{"compound": "(1 0 0) HfNiSi2 surface", "space_group": "Pmn2_1", "system": "7.7 Å film", "method": "DFT-PBEsol", "surface energy [J/m2]": 1.60}
{"compound": "PtNiAl3", "space_group": "P3m1", "system": "(11-20) surface, 8.3 Å film", "method": "DFT-PBE", "WF [eV]": 4.72}
{"compound": "NaLaCd4P4", "space_group": "P2/m", "method": "SCAN", "calculated E_gap [eV]": 1.17}
{"compound": "(1 1 1) Cs2SnI6 surface", "space_group": "Fm-3m", "system": "20.9 Å film", "method": "DFT (LDA)", "E_vac − E_CBM [eV]": 5.63}